Computed values

compound & space group & case & method & remark & result \\
\hline
Mo3S5Se & Cm & sheet, 1 layer & PET-OMAD-S+D3(BJ) (machine-learned potential) & - & ΔEf -0.87 eV/atom \\
GeSb2Se2Te2 & R3m, No. 160 & freestanding sheet, 1-layer & DFT-HSE06 & - & calculated lowest direct bandgap 0.498 eV \\
SnGeS3Se & P1, No. 1 & Br incorporated on the S sublattice (BrS) (site 1 of 3), 1 in every 18 substituted & r2SCANh & - & calculated E_LUMO − E_HOMO 1.167 eV; net spin magnetization integrated over the cell 1 μB; largest local spin magnetic moment μ_spin 0.161 μB \\
Ge2SSe & P2_1/m, No. 11 & freestanding sheet, 4L & DFT-PBE & - & electron affinity χ 3.57 eV \\
GeSiO4 & C222_1, No. 20 & - & DFT-PBE & - & ΔEf -2.18 eV/atom \\
(001)-oriented MnFe2Ni3 surface & P2/m, No. 10 & film thickness 6.1 Å & PET-OMat-S (machine-learned potential) & - & surface energy per unit area 2.12 J/m2 \\
InGaNAs & Pmc21 & - & DFT-PBEsol & - & ρ 6.142 g/cm3; mean distance to the closest neighbouring atom 2.175 Å; lattice parameter along the a axis 3.570 Å; b lattice parameter 6.589 Å; cell parameter along the c axis 6.286 Å; average bond length from In to its 2 closest atoms 2.185 Å \\
PtSeTe & P3m1 & sheet, 2 layers & DFT-PBEsol & doubtful & electron work function 5.15 eV \\
Ga2AlAs3 & - & (11-20) slab, around 8 Å thick, {110} surface in the parent cubic setting & HSE06@PBE & - & calculated lowest direct bandgap 2.087 eV \\
Sc4Y2O9 & R3, No. 146 & neutral Y vacancy defect (VY) (7-fold site), supercell size: 60 atoms, reference: pure elements & DFT-r2SCAN & - & formation energy 13.41 eV \\
tetragonal tungsten silicide & - & Mo incorporated on the W sublattice (MoW), 1 in every 9 substituted & DFT-PBE & - & lattice parameter along the a axis 3.228 Å; cell parameter along the c axis 7.867 Å; mean distance between the dopant and its 10 nearest neighbours 2.626 Å; volume change per atom -0.072 % \\
Al4Zr2C5 & R-3m, No. 166 & Cd incorporated on the Al sublattice (CdAl) (site 2 of 2), x_Cd = 25% & DFT-PBEsol & - & N(E) within ~0.4 eV of EF 0.325 states/eV per atom \\
(100)-oriented PtNiSi2 surface & Pmn2_1, No. 31 & film thickness 3.5 Å & DFT-PBEsol & - & mean distance to the closest neighbouring atom 2.235 Å; slab thickness between the outermost nuclei 1.768 Å; smallest interatomic separation 2.188 Å \\
Ga5AlSbP5 & Cm, No. 8 & - & DFT-PBE & doubtful: the gap is so narrow that the bands may be inverted & average electron effective mass 0.09 m0 \\
(010)-oriented SnSiO4 surface & Cmmm, No. 65 & film thickness 6.5 Å & PBE+D3(BJ) & doubtful: it includes the strain energy of another functional's geometry & surface energy per unit area 1.30 J/m2 \\
Ti3Co & Pm-3m, No. 221 & - & MEAM (force field) & doubtful: the cell is unstable against strain in DFT & Voigt–Reuss–Hill shear modulus 61.28 GPa; VRH-averaged elastic modulus E 159.4 GPa; VRH Poisson's ratio 0.300; longitudinal acoustic velocity (polycrystalline average) 6.165 km/s; transverse acoustic velocity vT in polycrystalline form 3.293 km/s; θD from elastic constants 445.3 K \\